First-principles data

According to r²SCAN, Sr2Pd7Al12 (P-6) has a Pd–Al nearest-neighbor distance of 2.50 Å, a Sr–Al nearest-neighbor distance of 3.24 Å and a Sr–Pd nearest-neighbor distance of 3.27 Å.